First-principles data

Q: What does r2SCAN-D4//ωB97X-D3(BJ) give for the gas-phase dissociative ionization e⁻ + ZnH(OSiMe3) → ZnH + OSiMe3⁺ (rearranged) + 2 e⁻ (remark: not checked against measurements)?
A: The thermochemical threshold energy at 0 K is 10.54 eV.

Task: estimate the PBE0-D3(BJ)//ωB97X-D3(BJ) result for the gas-phase dissociative electron attachment e⁻ + ReS → Re + S⁻ (remark: not checked against measurements; a ground state's spin is unsure).
Answer: thermochemical threshold energy at 0 K 2.04 eV

Q: What does PBE0-D3(BJ)//ωB97X-D3(BJ) give for the gas-phase dissociative electron attachment e⁻ + BF3(py) → BF2(py) + F⁻ (py: pyridine) (remark: not checked against measurements)?
A: The thermochemical threshold energy at 0 K is 2.33 eV.

Task: estimate the ωB97M-V//ωB97X-D3(BJ) result for ion-pair dissociation of gaseous CaH into Ca⁺ and H⁻ by electron impact (remark: not checked against measurements).
Answer: thermochemical threshold energy at 0 K 7.05 eV